First-principles data

SnZrHf (Pnma, no. 62) by r2SCAN+SOC → electronic DOS in a window of about ±0.4 eV centered on the Fermi energy 0.756 states/eV per atom
skutterudite Pt4SrGe12 by r2SCAN+SOC → electronic DOS in a window of about ±0.4 eV centered on the Fermi energy 0.469 states/eV per atom
Ga6N3P2As (Pm, no. 6), neutral Ga-site vacancy (site 4 of 6), 24-atom cell by DFT (LDA) → electronic DOS in a window of about ±0.4 eV centered on the Fermi energy 0.173 states/eV per atom
Ru4Ca3BaO12 (Pm, no. 6) by MS-PBEl → electronic DOS in a window of about ±0.4 eV centered on the Fermi energy 0.339 states/eV per atom, electron spin polarization in an energy window around EF -67.22 %, largest single-site spin moment (m_max) 1.410 μB
Al11MnLa (P-1, no. 2) by r2SCAN+rVV10 → electronic DOS in a window of about ±0.4 eV centered on the Fermi energy 0.443 states/eV per atom
AgPd3Ca2Sb4 (P-4m2, no. 115), neutral Ca-on-Pd antisite defect (5-fold site), 30-atom cell by hybrid DFT (HSE06) → electronic DOS in a window of about ±0.4 eV centered on the Fermi energy 0.335 states/eV per atom
Ca4MgIn3 (R-3m), Hg substituting for In (14-fold site), 1 in 12 by hybrid DFT (HSE06) → electronic DOS in a window of about ±0.4 eV centered on the Fermi energy 0.393 states/eV per atom
Sr2MgAg3Bi4 (C222) by hybrid DFT (HSE06) → electronic DOS in a window of about ±0.4 eV centered on the Fermi energy 0.120 states/eV per atom
AuInBi (C2/m) by r2SCAN+SOC → electronic DOS in a window of about ±0.4 eV centered on the Fermi energy 0.381 states/eV per atom
Pt2Si (diplatinum silicide) (P-62m, no. 189), Ni substitutional on Pt (11-fold site), 5.56% Ni by optB88-vdW → electronic DOS in a window of about ±0.4 eV centered on the Fermi energy 0.221 states/eV per atom
Sn4Cu3AgCa2 (P-4m2, no. 115), neutral Cu-on-Sn antisite defect (site 1 of 3), 30-atom cell by hybrid DFT (HSE06) → electronic DOS in a window of about ±0.4 eV centered on the Fermi energy 0.346 states/eV per atom
PbSn2NbTi2Zr3 (Amm2, no. 38) by hybrid DFT (HSE06) → electronic DOS in a window of about ±0.4 eV centered on the Fermi energy 0.405 states/eV per atom, ΔH_mix relative to Zr3Ti3Sn2Pb (P-62m) and Zr3Nb3Sn2Pb (P-62m) -25.14 meV atom⁻¹